r2SCAN + spin-orbit coupling predicts that AlPd5Mn2 (Pbam) has an orbital moment μ_L of Mn for spins parallel to the c axis of 0.011 μ_B and a μ_orb of Mn (spins ∥ a) of 0.012 μ_B.
r2SCAN + spin-orbit coupling gives PtNi (I41/amd) an orbital moment μ_L of Ni for spins parallel to the c axis of 0.007 μ_B, an orbital moment μ_L of Pt for spins parallel to the c axis of 0.113 μ_B, a μ_orb of Ni (spins ∥ a) of 0.004 μ_B and a μ_orb of Pt (spins ∥ a) of 0.125 μ_B.